Simulation summary

DFT (PBEsol) predicts that cubic LiS (space group F-43m, cubic) has a density of states within about 0.2 eV of the Fermi energy of 1.455 states/eV per atom, a Fermi-surface average of v_F of 2.769 10⁵ m/s and a relative energy E_rel (reference: P63/mmc structure) of 692.8 meV/atom.
DFT-LDA gives CoRhCl6 (space group R-3) (at 6 GPa) a density of states within about 0.2 eV of the Fermi energy of 1.144 states/eV per atom, an electron spin polarization in an energy window around E_F of -20.69 % and a largest on-site spin moment of 2.095 μ_B.
PET-MAD-S 1.6 (machine-learned potential) predicts that trigonal In4P (space group P-3m1, trigonal) has a polycrystalline shear modulus in the Voigt-Reuss-Hill approximation of 9.86 GPa, a Young's modulus E in the Hill approximation of 27.49 GPa, an elastic tensor component C11 of 62.00 GPa, an elastic tensor component C12 of 36.25 GPa, an elastic tensor component C13 of 30.21 GPa and an elastic tensor component C33 of 73.82 GPa.
r2SCAN meta-GGA gives tetragonal Ta4Pd (space group I4/m, tetragonal) (P = 5 GPa) a V/N of 17 Å3/atom.
DFT (PBEsol) gives LiPd2 (space group Fd-3m) a minimum optical phonon frequency ω_min at the Γ point (imaginary modes negative) of 54.93 1/cm.
PET-OMat-S (machine-learned potential) gives orthorhombic NiPd3 (space group Cmmm, orthorhombic) a ΔH_f of 0.0 eV per atom.
DFT (PBEsol) predicts that triclinic ordered CoAl0.5In0.5O4 (space group P-1, triclinic) (using the Ir2AlInO8 cell parameters) has a total magnetic moment per atom of 0.3 Bohr magnetons per atom.
DFT (PBEsol) predicts that ZnIn8 (space group I4/mmm) has a ρ of 7.545 g/cm³, a mean nearest-neighbor separation of 3.176 angstrom, an a-axis lattice constant of 9.844 angstrom, a length of lattice vector c of 4.469 angstrom and a mean bond length between the Zn site and its 12 nearest neighbours of 3.183 angstrom.
r2SCAN meta-GGA gives α-Y2Si2O7 (space group P-1) (-1% uniaxial strain along [001]) a static relative permittivity of 13.
HSE06+D3 gives monoclinic ZrSn2S4Se2 (space group C2/m, monoclinic) ((001) biaxial strain, ε = +3%) an a-axis lattice constant of 19.81 angstrom, a b-axis lattice constant of 3.806 angstrom, a length of lattice vector c of 6.067 angstrom, a ρ of 4.464 g/cm³, a mean nearest-neighbor separation of 2.616 angstrom and a shortest S nearest-neighbour distance of 2.584 angstrom.
rev-vdW-DF2 predicts that W2Ti2S5Se3 (space group P3m1) has a V/N of 19 Å3/atom.
r2SCAN meta-GGA predicts that tetragonal Pb4CdS4Te (space group I4/m, tetragonal) (under uniaxial strain of -0.5% in the [100] direction) has an elastic strain energy of 0.177 meV/atom and a longitudinal stress in uniaxial tension (+) or compression (−) of -0.369 GPa.